First-principles data

DFT-r2SCAN predicts that ZrGa2O5 (space group C2/c) has a ρ of 5.14 g/cm³, an energy above the convex hull of competing phases of 187 meV atom⁻¹ and a cohesion energy of 5.72 eV per atom.
DFT-r2SCAN predicts that Al2GaCuPN5 (space group P1) has a ρ of 4.66 g/cm³, an energy above the convex hull of competing phases of 66 meV atom⁻¹ and a cohesion energy of 4.99 eV per atom.
r2SCAN+U+rVV10 predicts that SnCrF7 (space group P21/c) has a ρ of 4.76 g/cm³ and an energy above the convex hull of competing phases of 23 meV atom⁻¹.
DFT-r2SCAN gives Ir2O3 (space group R-3c) a ρ of 13.06 g/cm³, an energy above the convex hull of competing phases of 375 meV atom⁻¹ and a cohesion energy of 5.03 eV per atom.
DFT-r2SCAN predicts that Ti4C (space group C2/m) has a ρ of 4.48 g/cm³, an energy above the convex hull of competing phases of 81 meV atom⁻¹, a cohesion energy of 5.64 eV per atom and a DOS at the Fermi level of 0.89 per eV per atom.
r2SCAN+U gives VZrO3 (space group Pnma) a ρ of 5.81 g/cm³ and an energy above the convex hull of competing phases of 85 meV atom⁻¹.
DFT-r2SCAN predicts that SiP2O7 (space group R-3) has a ρ of 2.89 g/cm³, an energy above the convex hull of competing phases of 7 meV atom⁻¹ and a cohesion energy of 5.63 eV per atom. In experiments on SiP2O7 (AIII, monoclinic, P21/c), the density is 3.046 g/cm³ (single crystal, X-ray density, X-ray diffraction).
DFT-r2SCAN gives Ga5C4 (space group P-1) a ρ of 4.58 g/cm³, an energy above the convex hull of competing phases of 69 meV atom⁻¹, a cohesion energy of 4.89 eV per atom and a DOS at the Fermi level of 0.14 per eV per atom.
r2SCAN+rVV10 gives CrSiO7Te (space group R-3m) a ρ of 3.69 g/cm³, an energy above the convex hull of competing phases of 218 meV atom⁻¹ and a cohesion energy of 4.88 eV per atom.
DFT-r2SCAN gives WRu2O6 (space group P2/c) a ρ of 8.50 g/cm³, an energy above the convex hull of competing phases of 44 meV atom⁻¹ and a cohesion energy of 5.76 eV per atom.
r2SCAN+rVV10 predicts that orthorhombic PbSrO3 has a ρ of 7.80 g/cm³, an energy above the convex hull of competing phases of -36 meV atom⁻¹ and a cohesion energy of 4.72 eV per atom. In the lab, PbSrO3 (Pnma) shows a density of 7.79 g/cm³ (orthorhombic distorted perovskite).
r2SCAN+rVV10 gives MgCdS2 (space group Pna21) a ρ of 3.52 g/cm³, an energy above the convex hull of competing phases of 25 meV atom⁻¹ and a cohesion energy of 3.54 eV per atom.
r2SCAN+rVV10 predicts that Bi2Sn (space group R-3m) has a ρ of 8.26 g/cm³, a cohesion energy of 2.81 eV per atom and a DOS at the Fermi level of 0.12 per eV per atom.
DFT-r2SCAN gives Au5NiCaAs3 (space group Pmn21) a ρ of 11.35 g/cm³, an energy above the convex hull of competing phases of 129 meV atom⁻¹, a cohesion energy of 3.50 eV per atom and a DOS at the Fermi level of 0.45 per eV per atom.
DFT-r2SCAN predicts that AlIrBa (space group P4/nmm) has a ρ of 6.98 g/cm³, an energy above the convex hull of competing phases of 102 meV atom⁻¹, a cohesion energy of 4.84 eV per atom and a DOS at the Fermi level of 0.20 per eV per atom.
DFT-PBEsol gives FeSc (space group I4/mcm) a ρ of 5.28 g/cm³, an energy above the convex hull of competing phases of 183 meV atom⁻¹ and a DOS at the Fermi level of 0.89 per eV per atom.
DFT-r2SCAN gives NiCo3 (space group Pmmn) a ρ of 9.23 g/cm³, an energy above the convex hull of competing phases of 6 meV atom⁻¹, a cohesion energy of 4.72 eV per atom and a DOS at the Fermi level of 0.54 per eV per atom.
r2SCAN+rVV10 predicts that Sc2V3Sb4 (space group P21/m) has a ρ of 6.28 g/cm³, an energy above the convex hull of competing phases of 56 meV atom⁻¹, a cohesion energy of 4.43 eV per atom and a DOS at the Fermi level of 0.16 per eV per atom.
DFT-r2SCAN predicts that SrCaSc2O5 (space group C2/m) has a ρ of 4.26 g/cm³, an energy above the convex hull of competing phases of 44 meV atom⁻¹ and a cohesion energy of 6.41 eV per atom.
DFT-r2SCAN predicts that Mg3Y2C3 (space group P21/m) (ISPIN = 1) has a ρ of 3.26 g/cm³, a cohesion energy of 4.70 eV per atom and a DOS at the Fermi level of 0.273 per eV per atom.
r2SCAN+rVV10 predicts that Mo3NiTe4 (space group P1) has a ρ of 7.80 g/cm³, an energy above the convex hull of competing phases of 14 meV atom⁻¹, a cohesion energy of 4.36 eV per atom and a DOS at the Fermi level of 0.19 per eV per atom.
DFT-r2SCAN predicts that Al2Zn3Mn4Mo2B2 (space group Cmmm) has a ρ of 6.74 g/cm³, an energy above the convex hull of competing phases of 54 meV atom⁻¹, a cohesion energy of 3.97 eV per atom and a DOS at the Fermi level of 0.38 per eV per atom.
r2SCAN+U predicts that RbTlFeCrVO9P (space group Pnma) has a ρ of 4.69 g/cm³ and an energy above the convex hull of competing phases of 3 meV atom⁻¹.
DFT-r2SCAN predicts that V6Cu2O15 (space group C2/m) has a ρ of 4.22 g/cm³, an energy above the convex hull of competing phases of -5 meV atom⁻¹, a cohesion energy of 5.70 eV per atom and a DOS at the Fermi level of 0.16 per eV per atom.